- SrCu2O3 (Cmmm, orthorhombic), F dopant on an O site (3-fold site), 16.7% F-doped: vdW-DF-cx density of states within about 0.4 eV of the Fermi energy 0.329 states/eV per atom
- Lu2PdCu (Pmc21, orthorhombic): PET-OMat-S (machine-learned potential) Hill-averaged shear modulus GH 30.87 GPa, isotropic Young's modulus in the Voigt–Reuss–Hill (VRH) scheme 82.64 GPa, highest phonon frequency at q = 0 for the cell used in the calculation 156.8 cm^-1, Poisson's ratio (Hill) 0.338, longitudinal wave velocity of the polycrystalline aggregate 3.472 km/s, transverse elastic wave velocity in the polycrystal 1.716 km/s
- Pu2O2S (P-3m1), neutral Pu vacancy, 30-atom cell, from the pure elements: MS0 (remark: doubtful: it includes the strain energy of another functional's geometry) E_form 3.94 eV
- Rh5NiIn6 (P2/m), (001) surface, 20.5 Å film: DFT-r2SCAN work function φ 4.63 eV
- AgSn4 (P4/nbm, tetragonal), (101) surface, 6.6-Å-thick slab: DFT-PBEsol surface energy 0.55 J m-2
- AgBSe2 (I-42d, tetragonal), (110) surface, 10.0-Å-thick slab: DFT-HSE06 ionization potential (IP) 5.97 eV
- Pd5Si (Cmcm, orthorhombic), Sb dopant on a Si site, 1-in-6 replacement: r²SCAN+rVV10 density of states within about 0.4 eV of the Fermi energy 0.659 states/eV per atom
- InAl2As3 (Cc, monoclinic), (010) surface, 12.3-Å-thick slab: HSE03 ionization potential (IP) 5.50 eV
- Nb5IrRh4 (P4/mmm, tetragonal), (110) surface, 4.0-Å-thick slab: GAM (remark: doubtful) density of states within about 0.2 eV of the Fermi energy 1.226 states/eV per atom
- Ta5Cr (Cmmm, orthorhombic): DFT-r2SCAN density of states within about 0.4 eV of the Fermi energy 1.114 states/eV per atom
- Sc2Pt3CuSi4 (P-4m2, tetragonal): OFR2 density of states within about 0.4 eV of the Fermi energy 0.445 states/eV per atom
- Ti2TaNbC4 (R-3m, rhombohedral), neutral Ti-site vacancy, supercell of 32 atoms: DFT-PBEsol density of states within about 0.4 eV of the Fermi energy 0.266 states/eV per atom
- Sc4Ag2ZnCd (C2/m, monoclinic): DFT-HSE06 calculated VBM–CBM gap 0.00 eV
- Pd7InSb2As2 (C2/m): r²SCAN+D3(BJ)-ATM formation energy -0.41 eV/atom
- wolframite-type scandium orthoniobate, Au dopant on a Sc site, 1-in-4 replacement: SOGGA (remark: doubtful: it includes the strain energy of another functional's geometry) substitution energy 10.64 eV
- La7Bi3N2 (Cmmm, orthorhombic): DFT-PBEsol K0 63 GPa
- Co2Cu2Al (R-3m), Si substituting for Al, 1 in 7: vdW-DF2 (remark: doubtful: a missing or small moment may come from starting with too little spin, or none) density of states within about 0.4 eV of the Fermi energy 0.871 states/eV per atom
- Sr2La3ScSn2O12 (R3, rhombohedral): DFT-r2SCAN conduction-band effective mass 0.60 m0
- MgPb2HgSe4 (I-42m, tetragonal): DFT (LDA) mean atomic volume 32.4 A^3/atom
- VHf3NbC5 (Imm2, orthorhombic), (010) surface, 6.7-Å-thick slab: DFT-PBEsol surface energy 1.71 J m-2
- CuIn2AsS2 (I-4m2, tetragonal), (100) surface, 4.1-Å-thick slab: DFT-HSE06 ionization potential (IP) 5.67 eV
- CaRhSb2 (R3m): PBEsol+DMFT calculated VBM–CBM gap 0.00 eV
- Pb5SnTe6 (C2/m, monoclinic), (010) surface, 13.6-Å-thick slab: DFT-HSE06 calculated VBM–CBM gap 1.11 eV
- RbCuFCl2 (I4/mcm, tetragonal), (100) surface, 10.9-Å-thick slab: DFT-HSE06 work function φ 6.43 eV
- YNi2Zn (Pmma), (001) surface, 13.0 Å film: r²SCAN+rVV10 work function φ 3.61 eV
- MnPdP (P4/nmm, tetragonal), neutral Pd-site vacancy, pure-element reservoirs, 24-atom supercell: LAK (remark: doubtful: it includes the strain energy of another functional's geometry) E_form 0.73 eV
- Fe2ZrO5 (Cmcm), neutral O interstitial, 48-atom cell: DFT-HSE06 calculated largest gap near EF 3.386 eV, calculated ε(lowest unoccupied) − ε(highest occupied) 3.386 eV, total magnetization of the cell 0.000 Bohr magnetons, maximum local spin moment 4.134 Bohr magnetons
- Sr3Mg4Au4 (Immm, orthorhombic), neutral Mg-on-Au antisite defect (8-fold site), supercell of 33 atoms: DFT-r2SCAN average nearest-neighbor outward relaxation at the defect site 0.092 angstrom, max. displacement of host atoms 0.252 angstrom
- ZnFePO5 (P-1, triclinic), neutral native Fe interstitial, supercell of 32 atoms: DFT-r2SCAN (remark: doubtful: the moment doesn't fit the electron count, so bands are partly filled on this k-mesh) total magnetization of the cell 4.199 Bohr magnetons, maximum local spin moment 3.765 Bohr magnetons
- TiGeO4 (Cm, monoclinic): DFT-HSE06 calculated largest gap near EF 4.260 eV, calculated ε(lowest unoccupied) − ε(highest occupied) 4.260 eV
- CaTi2Ga4 (I4/mmm, tetragonal), (100) surface, 10.2-Å-thick slab: r²SCAN+SOC work function φ 4.50 eV
- Ti3ZnAl (Cmcm, orthorhombic), (110) surface, 7.6-Å-thick slab: DFT-r2SCAN density of states within about 0.2 eV of the Fermi energy 1.074 states/eV per atom